## titanium gallium nitride (Ti<sub>4</sub>GaN<sub>2</sub>) (space group P6<sub>3</sub>/mmc), (0001) facet
r2SCAN meta-GGA results
work function Φ: 4.5 eV

## barium gold aluminum fluoride (Ba<sub>4</sub>Au<sub>7</sub>AlF<sub>32</sub>) (space group P1)
r2SCAN meta-GGA results
bulk modulus B<sub>0</sub>: 28 GPa